DFT results

CaNiSiO4·H2O in #9 by HSE06 -> calculated minimum vertical gap between the valence and conduction bands 4.63 eV
K3PmSm2O6 in C2/m by r²SCAN (remark: 4f levels left out) -> calculated minimum vertical gap between the valence and conduction bands 4.33 eV
C12H14CdI2N2 in #15 by HSE06 -> calculated minimum vertical gap between the valence and conduction bands 4.66 eV, calculated SOC-corrected band gap 4.31 eV, calculated minimum direct band gap with spin-orbit coupling 4.40 eV
Ca4MgSi2N6 in #70 by HSE06 -> calculated minimum vertical gap between the valence and conduction bands 4.03 eV, calculated SOC-corrected band gap 3.65 eV